* amorphous In-Ga-Zn-O (In:Ga:Zn = 4:2:3), In atom (neighbours O at 2.08, 2.09, 2.17, 2.24, 2.37 and 2.40 Å; nearest metal In at 3.01 Å), sample 2, generated by quenching, no defect introduced: r2SCAN ΔSCF (remark: not checked against measurements; a learned potential made the glass) core-electron binding energy shift ΔCEBE of In 3d from the In mean in the defect-free film 0.20 eV
* TiSi2(131) surface step CH3CCH3(ad) → CH3CCH2(ad) + H(ad) (Strukturbericht C54, Si/Ti-terminated, cell edges a < b < c): optB88-vdW//rev-vdW-DF2 (remark: not checked against measurements) ΔE_rxn (species adsorbed separately) 0.06 eV
* IrCl(CO) adsorbed on Ir(111) with a precoverage of 3.9 CO nm⁻², simulation cell of 1.03 nm² in the surface plane: optB88-vdW//rev-vdW-DF2 (remark: the same calculation in rev-vdW-DF2 missed its lab check on clean surfaces) ΔEf (vs. Ir(s), CH4(g), H2O(g), HCl(g), H2(g)) 0.97 eV, shift in adsorption energy vs. the clean surface (positive if weaker) 0.26 eV
* (0001) surface of rhenium carrying 1.0 F per nm² on the terrace, etch step *ReF + *F → ReF2(g) (the Re is an adatom, and takes F from the terrace), lateral cell area of 1.05 nm²: RPBE//r2SCAN+rVV10 (remark: not checked against measurements; the open-shell product is less sure) ΔEr for forming the separated products 4.44 eV, energy of the desorbed gaseous product relative to its adsorbed state 4.66 eV